Simulation summary

Calculations on the band of the C-H stretch of CH bonded to two C (4 modes per cell) at the reacting site after the step Si-H* + CoCp2 → Si-C5H5* + CoH(C5H5) on Si(100)-(2×1), with one H on each dimer atom (1.2 nm² cell) with DFT (PBEsol) (remark: not checked against measurements; the product may have lower forms) yield a per-cell infrared absorption intensity for light polarized normal to the surface of 1.0 km/mol.
Calculations on a Ga atom (neighbours O at 1.87, 1.88, 1.96 and 1.98 Å; H at 1.79 Å; nearest metal Zn at 3.01 Å; 1.79 Å from the defect) at an O vacancy holding one H (charge +1; as H on metal; the missing O was bonded to 1 In, 1 Ga and 1 Zn; nearest metals Ga at 1.8 Å, Zn at 2.0 Å, In at 2.2 Å, In at 3.3 Å and In at 3.7 Å) in amorphous In-Ga-Zn oxide (In:Ga:Zn = 10:1:1) with HSE06 on r2SCAN geometries (remark: such values missed their lab check; a learned potential made the glass; the structure isn't a minimum in HSE06) yield a ⁷¹Ga quadrupolar coupling constant C_Q of -15.1 MHz and an asymmetry parameter η of the electric field gradient tensor of 0.71.
Calculations on V_O near the interface of orthorhombic Hf₀.₅Zr₀.₅O₂ with its (100) face on amorphous Al₂O₃ (2.3 Å into the amorphous Al2O3 from interface 1, total charge +1, reaction: H in the O vacancy → the vacancy + H on a nearby anion) with r2SCAN + harmonic transition-state theory (remark: one path at one site in one model; the products have a lower arrangement; only H's modes are counted; no tunnelling; not checked against measurements) yield a reverse H/D kinetic isotope effect at 125 °C of 4.2 and a reverse H/D kinetic isotope effect at 400 °C of 2.4.
With CCSD(T)//ωB97X-D3(BJ), we obtain for the gas-phase dissociative electron attachment e⁻ + BMe2(StBu) → BMe(StBu) + CH3⁻ (remark: not checked against measurements) a thermochemical onset at 0 K of 4.11 eV.
With HSE06 ΔSCF on r2SCAN geometries, we obtain for an O atom (neighbours Ga at 1.88 Å (which has 4 O), Ga at 1.91 Å (4 O), Ga at 2.20 Å (5 O), Ga at 2.20 Å (6 O); 3.96 Å from the defect) at an O vacancy holding one H (charge +1; as H on metal; the missing O was bonded to 3 Ga; nearest metals Ga at 1.8 Å, Ga at 2.1 Å, Ga at 2.4 Å, Ga at 3.2 Å and Ga at 3.5 Å) in amorphous-phase Ga₂O₃ (remark: not checked against measurements; a learned potential made the glass; without the cell's charged background, about 0.2 eV higher per unit of positive charge) an O 1s core-level binding energy shift relative to the O average in the defect-free film of 0.41 eV.
With LAK on r2SCAN geometries, we obtain for an O atom (bonded to 3 Zn; 2.51 Å from the defect) at an O vacancy (charge +2; the missing O was bonded to 3 Zn; nearest metals Zn at 2.1 Å, Zn at 2.2 Å, Zn at 2.8 Å, Zn at 2.8 Å and Zn at 3.2 Å) in amorphous In-Zn oxide (In:Zn = 1:2) (remark: such values missed their lab check; a learned potential made the glass) a ¹⁷O QCC (C_Q) of 3.78 MHz.
Calculations on the band of the bend of SiH bonded to three C (6 modes per cell) beside the reacting site before the step SiH4(g) → SiH3* + H* (at two bonded surface atoms (bare Si and bare C)) on otherwise H-saturated 4H-SiC(112̄0) surface (1.1 nm² surface cell) with rev-vdW-DF2 (remark: less sure, as it couples to atoms that were held) yield a harmonic vibrational frequency (intensity-weighted average) of 771 cm-1.
With RPBE at r2SCAN's lattice, we obtain for interstitial H next to interstitial H in rhombohedral LaAlO3 (R-3c) (charge 0, Ci symmetry, local vibrational mode: the 2nd highest of 5, a hindered rotation of H2, far from harmonic) a harmonic wavenumber ν̃ of 1758 cm-1.
With r2SCAN meta-GGA, we obtain for InAlP2 (P-4m2) with Se on 1.56% of the P sites (3.4×10²⁰ cm⁻³) (ordered alloy, periodic array of neutral dopants, at the undoped r2SCAN lattice, no spin-orbit coupling) (remark: the same calculation in HSE06 missed its lab check) a m*e,opt of the undoped host in the RBA at matched carrier density of 0.428 mₑ and an unscreened plasma energy of the undoped host in the rigid-band approximation at the same electron concentration of 1.05 eV.
With B3LYP-D4/C-PCM, we obtain for the first transition state in the aqueous cleavage of the Si-O bond of Si(OSiH3)(CH3)2-OSiH3 (a cluster model of a low-k organosilicate) by HF with HCl (3 further explicit waters, etchant at 1 mol/L, its parts already together, associative path; at this point: Si-F forms and 3 H transfers) a length of the Si–O bond to the leaving group of 1.836 angstrom, a magnitude of the unstable-mode frequency of 400 cm-1, a d(Si–F) of the forming bond of 1.994 angstrom and an angle between the incoming and leaving groups at the reaction center of 175 deg.
Calculations on the reaction SiH₄(a) + I(a) → SiH₃(a) + HI(a) on Si-terminated (112) tetragonal MoSi₂ precovered to 5.6 I per nm² (supercell area of 1.24 nm²) with optB88-vdW//rev-vdW-DF2 (remark: not checked against measurements; the surface itself rearranges; the layer rearranges into a higher form than its reference, and a lower one may exist; the search may have missed a lower arrangement of the layer) yield a reaction energy relative to isolated adsorbed species, without coadsorbate interactions of 0.57 eV.
With rev-vdW-DF2, we obtain for AlH(CH₃)Cl on Al/Ru-terminated RuAl(110) a change in zero-point vibrational energy (ZPVE) upon adsorption of 0.02 eV, a net adsorbate charge (Bader partitioning of the electron density) of 0.20 e, a change in work function due to adsorption of one adsorbate per 1.01 nm² of 0.00 eV and a largest harmonic frequency of the adsorbed species of 3013 cm-1.
With r2SCAN meta-GGA, we obtain for scandium trialuminide (Pm3̄m, cubic) (L1_2 structure, uniaxial strain normal to (110), lateral lattice fixed) (remark: past the first instability in r2SCAN) a length of the most stretched Al–Sc bond at 42% tensile strain of 4.100 angstrom.
Calculations on perovskite-phase SrTiO₃ with Ba occupying 4 of the Sr sites in 8 formula units (one quasi-random cell, (110) film at 0% biaxial strain, space group Cc, pseudocubic axes a ≤ b) with r2SCAN+rVV10 (remark: this method missed its lab check; for one orientation of the dopants; the cell is polar, so this may be a frozen ferroelectric's response; r2SCAN+rVV10 missed a lab check of how strain shifts anatase's soft mode; omits the quantum motion that keeps real SrTiO3 non-polar) yield a frequency of the soft mode polarized along a of 143 cm-1, a b-axis soft-mode frequency of 143 cm-1, a c-axis soft-mode frequency of 101 cm-1, a fractional soft-mode contribution to ε_ion along a of 0.36, a soft-mode dielectric strength normalised to the sum over all polar phonons (E ∥ b) of 0.36 and a relative contribution of the soft mode to the lattice dielectric constant along c of 0.14.
With rev-vdW-DF2 with spin-orbit coupling, we obtain for AbbA BaaB AccA CaaC-stacked 4-layer GaS (atomic planes listed from the bottom, A/B/C for anions and a/b/c for cations) (remark: not checked against measurements) a VBM relative to the vacuum level above (at 0.10 of the way from Γ to K) of -5.933 eV, a layer-projected weight of the valence band maximum (VBM) on layer 1 from the bottom of 13 %, a layer-projected weight of the valence band maximum (VBM) on layer 2 from the bottom of 36 %, a layer-projected weight of the valence band maximum (VBM) on layer 3 from the bottom of 38 %, a layer-projected weight of the valence band maximum (VBM) on layer 4 from the bottom of 14 % and a CBM at Γ vs. vacuum (top surface) of -4.179 eV.
Calculations on an In atom (bonded to 4 O and 1 H; to 6 O without the defect; 1.92 Å from the defect) at an O vacancy holding one H (charge -1; as H on metal; the missing O was bonded to 3 In and 1 Ga; nearest metals Ga at 1.8 Å, In at 2.2 Å, In at 2.4 Å, In at 2.5 Å and Ga at 3.4 Å) in a-InGaZnO (In:Ga:Zn = 2:1:2) with r2SCAN meta-GGA (remark: not checked against measurements; a learned potential made the glass; it may ionize in a larger cell; metals trap two of the electrons, and in HSE06 such forms are almost never as stable as charge +1; without the cell's charged background, about 0.2 eV higher per unit of positive charge; with the core hole its sign may differ) yield a ΔEB(In 1s, initial state) with respect to the pristine-film In average of -0.39 eV and an initial-state indium 1s core-electron binding energy minus that of the same atom without the defect of 0.12 eV.
With B3LYP-D4/C-PCM, we obtain for the second transition state in the aqueous oxidation of the Si-C bond of Si(OSiH3)2(OH)-CH3 (a cluster model of a low-k organosilicate) by H2SO5 (3 further explicit waters, etchant at 1 mol/L, its parts already together, multistep oxidation; at this point: C-O forms, Si-C breaks, O-O breaks and 2 H transfers) a length of the Si–C bond to the leaving group of 2.015 angstrom and a magnitude of the unstable-mode frequency of 510 cm-1.
Calculations on sulfur on the oxygen site (SO) in magnesium monoxide (charge +3, spin 1/2, about C1 symmetry, nucleus: Mg with 5 O at 1.91 to 2.17 Å and 1 S at 2.35 Å, 2.35 Å from the atom with the most spin) with PBEsol on HSE06 geometries (remark: this charge is never the stable one; the isotropic part lacks core polarization) yield a ²⁵Mg isotropic hyperfine coupling constant of 1.22 MHz and an anisotropic ²⁵Mg hyperfine coupling constant b (A∥ = a + 2b) of -0.42 MHz.
With r2SCAN+rVV10//rev-vdW-DF2, we obtain for dissociation of adsorbed SiCl₄ into SiCl₃* and Cl* on Si-terminated CoSi₂(111) bearing 3.4 acetylacetonate per nm² (1.49 nm² cell, acac: acetylacetonate) (remark: the same calculation in rev-vdW-DF2 missed its lab check on clean surfaces' barriers; the layer has a lower arrangement that the search missed; the barrier may be too high, as the path starts above the reactants' lowest state; the surface itself rearranges; counts from the reactant's rearranged layer; the top may be too high, as its layer is in a higher form than the reactant's; the barrier may be too low, as DFT didn't follow the whole path) a transition-state level on the energy profile, with the gas-phase reactant as zero of 1.96 eV.
Calculations on intergranular diffusion of F along the Σ5 (001) twist grain boundary of fcc Ir with RPBE (remark: the same calculation in r2SCAN missed its lab check) yield an Em of the substitutional F–Ir vacancy pair along [310] of 1.74 eV, an Em of the substitutional F–Ir vacancy pair along [1̄30] of 1.75 eV, an interstitial F migration energy along [310] of 1.46 eV and an interstitial F migration energy along [1̄30] of 1.75 eV.
Calculations on the carbon–copper complex (C_{O}–Cuᵢ) in alpha-aluminum(III) oxide (charge +1, spin 1, about C1 symmetry, nucleus: Cu with 1 C at 1.89 Å, 5 O at 1.98 to 2.11 Å and 2 Al at 2.21 to 2.27 Å, part of the defect, 1.89 Å from the atom with the most spin) with PBEsol on HSE06 geometries (remark: not checked against measurements) yield a copper-63 quadrupolar coupling constant of -41.6 MHz.
With r2SCAN-D4/SMD//B3LYP-D4, we obtain for hydrolytic Si–N scission by the acid H₃O⁺(aq) in a SiF₃-NHSiH₃ cluster representing silicon nitride (plus 2 explicit H2O, etchant conc. 1 M, proceeding associatively on a path other than the lowest found) (remark: this method missed its lab check; ωB97M-V's Si-N barriers are far below those from measured etch rates) an effective activation Gibbs energy at 25 °C (maximum rise above the lowest preceding minimum, reactants included) of 52.3 kJ mol⁻¹.
With DD-RSH-CAM, we obtain for iridium on the magnesium site (IrMg) in normal spinel magnesium aluminium oxide (remark: spin-orbit coupling matters here, and is left out; less sure for a partly filled d or f shell; the host's gap may be too wide) a trap level Et − Ev (2+/3+) of 2.29 eV, a trap depth Ec − Et (2+/3+) of 6.94 eV, a trap level Et − Ev (+/2+) of 3.14 eV, a trap depth Ec − Et (+/2+) of 6.09 eV, a trap level Et − Ev (0/+) of 3.97 eV and a trap depth Ec − Et (0/+) of 5.27 eV.
With HSE06-D3(BJ)//r2SCAN+rVV10 with a CCSD(T) cluster correction, we obtain for the etch step (*O)2SiF2 + CH3F(g) → (*O)SiF3 + *OCH3 (CH3F breaking the Si-O back bond; once the site has reacted with 1 HF) on SiO₂ (amorphous, F coverage 4.1 nm⁻²) (reacting Si: initial d(Si-F) = 1.56, 1.57 Å, d(Si-O) = 1.60, 1.60 Å, 1.60 Å bond broken, 1.45 nm² supercell) (remark: not checked against measurements; one patch of a glass that a learned potential made; one site of one small amorphous model; the surface is metastable, as it has a lower form) a pre-reaction adsorption energy (negative = favorable) of -0.28 eV and a reaction energy from separated reactants to product of -0.43 eV.
Calculations on an O atom (bonded to 2 Ga and 1 Zn; 2.63 Å from the defect) at an O vacancy holding one H (charge -1; as H on metal; the missing O was bonded to 2 Ga and 1 Zn; nearest metals Ga at 1.4 Å, Ga at 2.0 Å, Zn at 2.0 Å, Ga at 3.3 Å and Ga at 3.5 Å) in amorphous Ga-Zn oxide (Ga:Zn = 1:1) with r2SCAN meta-GGA (remark: such values missed their lab check; a learned potential made the glass; metals trap two of the electrons; includes a lasting rearrangement of the glass) yield a ¹⁷O QCC (C_Q) of 5.65 MHz and an asymmetry parameter η of the electric field gradient tensor of 0.15.
With PBE0-D3(BJ)/SMD//B3LYP-D4, we obtain for the aqueous oxidation of the Ge-Te bond of GeH2(OH)-TeGeH3 (a cluster model of GeTe) by H2O2 (3 further explicit waters, etchant at 1 mol/L, a second alternative to the lowest path found, multistep oxidation) (remark: this method missed its lab check) an effective activation Gibbs energy at 25 °C (maximum rise above the lowest preceding minimum, reactants included) of 107.9 kJ mol⁻¹.
Calculations on aluminum diffusion via vacancies in trinickel silicide (Pm3̄m, cubic) (replacing nickel, with a nickel-site vacancy as its partner) with RPBE on r2SCAN geometries (remark: not checked against measurements; an upper bound; activation energies built on it missed their lab check) yield a migration energy for three-dimensional diffusion of 0.88 eV and an E_saddle,max (solute hops) − E_min (solute–vacancy pair) of 0.70 eV.
Calculations on the band of the antisymmetric Hf-O stretch of O bonded to three Hf (mixed with the bend of OH bonded to three Hf; antisymmetric Hf-O stretch of OH bonded to two Hf; the 2nd highest in wavenumber of 3 such; one mode per cell) at the reacting site after the step O-H* + HfCl4 → O-HfCl3* + HCl on hydroxylated m-HfO₂(001) with 7.6 bridging OH/nm² (1.1 nm² surface cell) with r2SCAN+rVV10 (remark: such values missed their lab check in r2SCAN+rVV10; the product may have lower forms; less sure, as it couples to atoms that were held) yield a band position (harmonic approximation) of 594 cm-1.
Calculations on the reaction Y* + 3 F* + 2 Sn(acac)2(g) → YF(acac)2(g) + 2 SnF(acac)(g) at the added Y atom (originally bonded to 6 F) on YF₃(010) carrying one additional YF₃ formula unit (1.66 nm² supercell) with rev-vdW-DF2//r2SCAN+rVV10 (remark: r2SCAN+rVV10 missed its lab check on which materials etch) yield an overall reaction energy per atom removed of 1.43 eV.
Calculations on the gallium–nitrogen complex (GaZn–NO) in zinc monoxide (charge +1, spin 1/2, about Cs symmetry, nucleus: Ga with 3 O at 1.87 to 1.88 Å and 1 N at 1.89 Å, part of the defect, 1.89 Å from the atom with the most spin) with r2SCAN on HSE06 geometries yield a nuclear quadrupole coupling constant (NQCC) of gallium-69 of -18.1 MHz and a Voronoi atomic spin population ρ of -0.003 electrons.
With r2SCAN+rVV10, we obtain for the reaction SiH2Cl* + H* → SiH2* + HCl(g) (elimination from an adsorbed fragment; the group's Cl leaves with the other site's H) at the two atoms of one dimer (Ge-SiH2Cl and Ge-H) on 2×1-reconstructed Ge(001), otherwise H-terminated (2.56 nm² supercell) (remark: not checked against measurements) a reaction energy to separated products at the most favourable site found of 2.00 eV.
With r2SCAN+rVV10, we obtain for an Al atom (bonded to O and 2 C, and to O of the surface) of intact adsorbed AlMe2(OiPr) on pristine anatase TiO₂(101) (surface coverage 0.86 nm⁻²) a d(Al–O) of 1.88 angstrom, a smallest bond length d(Al–C) of 1.96 angstrom, a longest Al–C bond of 1.98 angstrom, a d(Al–O_surf) of 1.86 angstrom and a z − z(top heavy atom of the adsorbate-free surface) of 1.5 angstrom.